Calculated properties

With PBEsol + Landauer transport, we obtain for Mo at the Σ11 STGB (boundary plane (113), tilt axis [11̄0]) in fcc Rh (substituted for Rh, areal solute concentration 1.19 atoms/nm²) (remark: the same calculation in r2SCAN missed its lab check on pure metals' clean boundaries; the solute hardly binds there; the solute's site lies off the boundary plane; may not be converged) a solute contribution to the specific grain boundary resistance of 0.039 fΩ m², an areal resistance of 0.240 fΩ m², an average electron reflection coefficient of 36.0 % and a ballistic Landauer conductance per unit area of 1.502 ×10¹⁵ S/m².
With HSE06 on r2SCAN geometries, we obtain for a Zn atom (neighbours O at 1.92, 1.92 and 1.96 Å; nearest metal Ga at 2.66 Å; 2.22 Å from the defect) at an O vacancy holding one H (charge 0; as H on metal; the missing O was bonded to 2 In and 2 Zn; nearest metals In at 2.0 Å, Zn at 2.2 Å, Zn at 2.2 Å, In at 2.2 Å and Ga at 2.7 Å) in a-InGaZnO₄ (low density, 5.24 g/cc) (remark: not checked against measurements; a learned potential made the glass; it may ionize in a larger cell; the isotropic part lacks core polarization; this form is never the stable one in HSE06) an isotropic value of the ⁶⁷Zn hyperfine A tensor of 167 MHz, a ⁶⁷Zn hyperfine tensor eigenvalue closest to zero of 152 MHz, a principal value of A(⁶⁷Zn) with the second-largest magnitude of 164 MHz and a largest-magnitude principal value of the ⁶⁷Zn hyperfine tensor of 185 MHz.
With r2SCAN meta-GGA, we obtain for an O atom (bonded to 3 Ga; to 2 Ga and 1 Zn without the defect; 3.33 Å from the defect) at an O vacancy with two H 2.7 and 4.2 Å away (charge +2; as one H on metal and a hydroxyl; the missing O was bonded to 3 Ga; the metals nearest to the vacant site are Ga at 2.0 Å, Ga at 2.1 Å, Ga at 2.4 Å, Ga at 2.8 Å and Ga at 3.4 Å) in amorphous Ga-Zn-O with Ga:Zn = 5:1 (remark: not checked against measurements; a learned potential made the glass; without the cell's charged background, about 0.2 eV higher per unit of positive charge; with the core hole its sign may differ) an initial-state O 1s core-level binding energy shift relative to the O average in the defect-free film of 0.41 eV and an initial-state oxygen 1s core-electron binding energy minus that of the same atom without the defect of 0.57 eV.
With r2SCAN meta-GGA, we obtain for the 11 O atoms (those within 4 Å of the defect) at interstitial H (charge -1; as H on metal; nearest metals Ga at 1.6 Å, Zn at 1.8 Å, Zn at 3.0 Å, Ga at 3.4 Å and Ga at 3.4 Å) in amorphous Ga-Zn oxide (Ga:Zn = 2:1) (remark: not checked against measurements; a learned potential made the glass; usually not the lowest form at this charge; without the cell's charged background, about 0.2 eV higher per unit of positive charge) an average defect-induced change in the initial-state O 1s binding energy of the same atoms of -0.21 eV.